Formula	Space group	Case	Theory	Result
Sn$_3$GaZn$_4$Ba$_2$	P$\bar{4}$m2	tin-119 Mössbauer spectra	r2SCAN	average isomer shift relative to CaSnO$_3$ or SnO$_2$ 1.93 mm/s
GaFrH$_3$	C2/m	-	r2SCAN	convex hull distance ΔE$_{hull}$ 0.0 meV per atom; density ρ 4.73 g cm⁻³; E$_{form}$ (SOC) -0.267 eV per atom
InAu$_2$Hf$_2$	P4$_2$/mnm	-	r2SCAN	elastic stiffness constant C$_{11}$ 206 GPa; elastic stiffness constant C$_{12}$ 107 GPa; elastic stiffness constant C$_{13}$ 112 GPa; elastic stiffness constant C$_{33}$ 240 GPa; elastic stiffness constant C$_{44}$ 72.0 GPa; elastic stiffness constant C$_{66}$ 68.3 GPa
NbYO$_4$	C2/m	-	r2SCAN	formation enthalpy -3.35 eV per atom
PdAu8Al6	R-3	-	r2SCAN	lightness in the CIE L*a*b* color space 87; CIELAB a* -1; b* 1; C* (CIELAB color) 2
NiLaCa	Cmcm	-	r2SCAN	volume per atom 29.5 Å^3/atom
Al$_8$AuY$_2$	P4/mmm	-	r2SCAN	volume per atom 18.9 Å^3/atom
Sb$_3$AsS$_6$	P2$_1$/m	-	r²SCAN+rVV10	bulk modulus 26 GPa
C$_{15}$H$_{18}$ClNO$_2$	P$\bar{1}$	-	r²SCAN+rVV10	mean C Bader volume 8.8 Å³; mean H Bader volume 6.3 Å³; mean O Bader volume 17.5 Å³; mean N Bader volume 13.2 Å³; mean Cl Bader volume 29.5 Å³
PdZrHf	P4/mmm	-	r2SCAN	mean Hf Bader volume 18.1 Å³; mean Zr Bader volume 16.9 Å³; mean Pd Bader volume 22.9 Å³
Nb$_6$ZnTe$_8$	P$\bar{3}$	-	r2SCAN	Zn 3d partial density of states at the Fermi level per eV per Zn atom 0.00; Nb 4d partial density of states at the Fermi level per eV per Nb atom 0.77; Te 5s partial density of states at the Fermi level per eV per Te atom 0.007; Te 5p partial density of states at the Fermi level per eV per Te atom 0.20
ZnSb$_2$O$_3$Br$_2$	P$\bar{1}$	-	HSE06	calculated direct band gap 3.81 eV; calculated band gap with SOC 3.64 eV; calculated spin-orbit-corrected direct band-gap energy 3.74 eV
Sr4GaP	Cmmm	-	r2SCAN	μ$_{0M}$ 0.015 T; Fermi-level spin polarization 48 %
V$_3$Hg$_2$Br$_8$	C2/m	-	r²SCAN+U+rVV10	μ$_{0M}$ 0.19 T; Fermi-level spin polarization 80 %
Pd$_6$VTe	P4/mmm	-	r2SCAN	electron occupation of the 3d subshell per vanadium atom 3.6; centre of gravity of the occupied V 3d states with respect to the Fermi energy -1.91 eV; electron occupation of the 4d subshell per palladium atom 9.3; centre of gravity of the occupied Pd 4d states with respect to the Fermi energy -2.89 eV; electron occupation of the 5s subshell per tellurium atom 1.8; centre of gravity of the occupied Te 5s states with respect to the Fermi energy -12.33 eV
Al$_7$Ga$_2$Y$_3$	Cmmm	-	r2SCAN	maximum ρλ over the transport axes 33.0 ×10⁻¹⁶ Ω m²